Q: What does r2SCAN ΔSCF give for the V_{W}-Hᵢ complex in 2H-tungsten diselenide in P6₃/mmc (2H polytype, at the measured lattice, charge +1, atom: Se with 2 W at 2.46 to 2.55 Å, 2.6 Å from the defect) (remark: such values missed their lab check, which had only other elements; the ground state's spin is unsure)?
A: The Se 3d BE shift due to initial-state effects, relative to the perfect lattice is -0.39 eV.